DFT results

RbEr2Cu3S5 (space group Cmcm, No. 63), (010) slab, RbS2-terminated, with 2 Cu beneath, from the bulk band edges | r2SCAN meta-GGA (remark: 4f levels left out) | IP: 4.32 eV
BaSr2GaO4F (space group I4/mcm, No. 140), (100) slab, Sr-terminated, with 2 O beneath | r2SCAN meta-GGA | displacement of surface strontium atoms away from the middle of the slab: -0.28 Å
natrotantite (Na2Ta4O11), F at the O position (F_O), on the 36f position with (x, y, z) = (0.03, 0.28, 0.53) | r²SCAN with HSE06 band edges (remark: further charges may be stable) | FWHM at room temperature of the luminescence from hole capture by a centre of charge 0: 0.58 eV
Y3Pd20P6 (space group Fm-3m, No. 225), (110) slab, Pd-terminated, with Pd2P2, 4 Pd and Y3Pd6P2 beneath | r2SCAN meta-GGA | surface energy per unit area: 1.35 J m⁻²
Mo0.25Nb0.75Se2 (space group R3m, No. 160), randomly substituted solid solution | r²SCAN+rVV10 | average magnitude of the local Mo spin moment (atomic spheres): 0.28 μB | average magnitude of the local Nb spin moment (atomic spheres): 0.27 μB
SrGaGe (space group P63/mmc), (10-10) surface, ending in half a plane of Sr over GaGe | r2SCAN meta-GGA | electron work function: 3.16 eV
wurtzite-stannite Cu2ZnSnS4, Zn-on-Sn antisite (Zn_Sn) | r²SCAN with HSE06 band edges | no. of unpaired e⁻ (charge 0): 0.00 | no. of unpaired e⁻ (charge -1): 1 | no. of unpaired e⁻ (charge -2): 0.00
beta-V4As3, (001) slab, V-terminated, with As beneath | r2SCAN meta-GGA | electron work function: 3.63 eV